Calculated properties

* tetragonal P42/nmc phase of HfO₂ with 1.56% of the O sublattice left vacant without charge compensation, Hf₃₂O₆₃ cell, energetically most favorable orientation of this phase when held to the polar phase's (111) plane at +2% equibiaxial strain: r2SCAN+rVV10 (remark: the tetragonal cell is distorted, and is tetragonal only on average) Z*(Hf), mean 5.15 e, Z*(O), mean -2.62 e
* tetragonal P42/nmc phase of Hf₀.₇₅Zr₀.₂₅O₂ with 4.69% of the O sublattice left vacant without charge compensation, zero pressure, one Hf₂₄Zr₈O₆₁ SQS: r2SCAN+rVV10 Z*(Hf), mean 5.38 e, Z*(Zr), mean 4.64 e, Z*(O), mean -2.72 e